DFT results

compound  symmetry  system  method  n-type Seebeck coefficient S (10¹⁹ cm⁻³, 300 K, AMSET) [μV K⁻¹]  (S²σ)_max (n-type, T = 300 K, AMSET) [μW/(cm K²)]  peak n-type thermoelectric power factor S²σ at 300 K along the most favorable axis, from AMSET [μW/(cm K²)]  n-type power factor anisotropy at 300 K (AMSET, best-axis peak over worst-axis value at the same doping)  maximum n-type thermoelectric figure of merit at 300 K for an assumed κ$_{L}$
Sr$_{3}$Hg$_{3}$Sb$_{4}$  I-43d  temperature: 300, bands: hse06, carriers: electrons, doping: 19  AMSET without the carriers' screening of phonons (r²SCAN's bands fitted to HSE06's, with spin-orbit coupling)  -215  49.9  49.9  1.0  0.81